La2S3 (space group R-3) / PBEsol+SOC / calculated lowest direct band-gap energy E_dir 2.560 eV [experiment: La2S3 (γ, Th3P4-defect structure, I-43d): optical gap 2.9 eV]
In3AlP2Sb2 (space group P3m1) / DFT (r2SCAN) / calculated bandgap energy 0.0 eV
LuAuOSe (space group Cmme) / hybrid DFT (HSE06) / volume per atom 18 Å³/atom
NaLiO (space group F-43m) / rSCAN / volume per atom 11 Å³/atom
AcSBr (space group P4/nmm), [001] axis strained by +2.4%, remaining dimensions unchanged / DFT (r2SCAN) / energy difference ΔE with respect to the unstrained lattice 4.863 meV/atom / σ (uniaxial, tension positive) 1.980 GPa
BaRu2GeAs (space group I4mm) / hybrid DFT (HSE06) / elastic tensor component C33 77.45 GPa / elastic tensor component C44 50.12 GPa / Poisson's ratio (Voigt–Reuss–Hill average) 0.193 / polycrystalline longitudinal sound velocity 4.403 km/s / transverse wave speed cT in a polycrystalline solid 2.715 km/s / Debye temperature (elastic) 324.3 K
LaCuO3 (space group Ama2) / HLE16 (remark: doubtful) / directionally averaged hole effective mass (harmonic mean) 4.881 m0
half-Heusler TiPtGe (space group F-43m) / PBEsol+DMFT / highest long-lived on-site d-electron moment in the paramagnetic (PM) phase 0.055 Bohr magnetons / maximum equal-time d-shell moment 1.573 Bohr magnetons
VH4O2Cl2 (space group C2/m) / hybrid DFT (HSE06) (remark: not the ground state) / net magnetic moment μ 0.3 μB per atom
Pd2InF8 (space group C2/m), +1% axial strain in the [010] direction / DFT (PBEsol) (remark: without LO-TO splitting) / top zone-centre optical mode 581 cm⁻¹
In3GaSbAs3 (space group Amm2) / optPBE-vdW / lowest zone-center optical phonon frequency (negative if imaginary) 37.73 cm⁻¹
Cs2GeP2 (space group Ibam), -3.6% biaxial strain parallel to (100), zero out-of-plane strain / PET-MAD-S 1.6 (machine-learned potential) / lowest zone-center optical phonon frequency (negative if imaginary) 48.44 cm⁻¹
YInO3 (space group P63/mmc), on the lattice of LaInO3 / MACE-MPA-0 (machine-learned potential) / lowest zone-center optical phonon frequency (negative if imaginary) -106.0 cm⁻¹
Pb3CdSn2S6 (space group Amm2) / DFT (r2SCAN) / E_form -0.6 eV/atom
Mg6HgSe3Te4 (space group R3m) / vdW-DF-cx / calculated bandgap energy 0.8 eV
RbWF6 (space group R-3), fixed RbCrF6 cell / DFT (PBEsol) (remark: doubtful: the cells may be in different spin or electronic states, so their differences needn't come from the stated change) / electronic density of states near the Fermi level (within about 0.2 eV) 1.920 states/eV per atom